First-principles data

## BeHg3S4 in I-42m
PET-OMat-S (machine-learned potential) results
remark: without LO-TO splitting
top optical phonon: 475 cm-1

## Mo2Si3Ge in Amm2, (010) surface, 9.1 Å film
r2SCAN results
work function: 4.2 eV

## ordered Al0.375Ga0.625P0.25Sb0.75 in Pm
PBEsol results
energy of formation: -0.1 eV/atom

## MgCd4S3Se2 in R3m
HSE06 results
volume: 26 Å³/atom

## ordered In0.8Ga0.2P0.8Sb0.2 in Imm2, (010)-oriented surface, 4.2 Å thick layer
HISS+SOC results
computed smallest direct gap: 1.459 eV

## FeNi3Pd2Pt2 in P2/m
PBEsol results
bulk modulus: 227 GPa

## C4NbSi2W in P3m1
HSE06 results
density of states within about 0.4 eV of the Fermi level: 0.245 states/eV per atom

## CrMnV2 in Fm-3m, (110)-oriented surface, 8.1 Å thick layer
LDA results
computed band gap: 0.0 eV

## Tl4Ga4S6TeSe in Cm
r2SCAN results
mean electron mass: 0.36 m_e

## nickel diselenide in I41/amd
SOGGA results
remark: doubtful: it includes the strain energy of another functional's geometry
energy of formation: -0.3 eV/atom
experimental value: NiSe2 (Pa-3): formation enthalpy -108.78 kJ/mol

## AsSn2Te in R-3m, (11-20)-oriented surface, 4.2 Å thick layer
r2SCAN results
surface energy: 0.2 J/m2

## OTi3Zn2, (001)-oriented slab, film thickness ~8 Å, plane indexed on the ordered lattice, Hf replacing the outermost Ti atoms
PBEsol results
computed band gap: 0.0 eV